First-principles data

Q: What does r2SCAN-D4/SMD//B3LYP-D4 give for the aqueous-phase attack of the OH⁻ ion that cleaves the Si–N bond of Si(NH2)2F-NHSiH3 (a cluster representing silicon nitride) (associative attack at 1 molar etchant, with 2 more water molecules included explicitly) (remark: this method missed its lab check; the change with temperature is unreliable; ωB97M-V's Si-N barriers are far below those from measured etch rates)?
A: The log₁₀(k_TST/s⁻¹) per bond (80 °C, [etchant] = 1 M) is 4.5.

Task: estimate the r2SCAN+rVV10//rev-vdW-DF2 result for incoming H atom adsorbed on Mo(321) with 10.8 H per nm² already on the surface (1.67 nm² surface supercell) (remark: the same calculation in rev-vdW-DF2 missed its lab check on clean surfaces).
Answer: formation energy relative to H2(g) -0.50 eV

Q: What does HSE06 give for a complex of a H interstitial and a N antisite on the O site (H_i–N_O) in sinoite (N2OSi2) (charge -1, spin 1/2, about Cs symmetry, nucleus: Si with 1 O at 1.63 Å and 3 N at 1.71 to 1.73 Å, 3.02 Å from the atom with the most spin, mean of 2 alike) (remark: this charge is never the stable one)?
A: The spin density integrated over the atom's Voronoi cell is 0.015 electrons, the local s-channel spin population (PAW-sphere projection) is 0.005 electrons, the Np↑ − Np↓ in the atom's PAW sphere is 0.006 electrons and the d-orbital spin population in the atom's PAW sphere is 0.001 electrons.

Task: estimate the RPBE ΔSCF on r2SCAN+rVV10 geometries result for a surface Rh atom (bonded to 9 Rh, and to O of the adsorbate; 0.1 Å above the adsorbate-free surface's top heavy atom; one of 3 alike) beside intact adsorbed O2 on bare Rh(111) (coverage 1.01 per nm²).
Answer: Rh 3d5/2 XPS peak position on a Fermi-referenced binding-energy scale calibrated with one measured line 307.02 eV and Rh 3d5/2 CLS relative to the substrate component -0.20 eV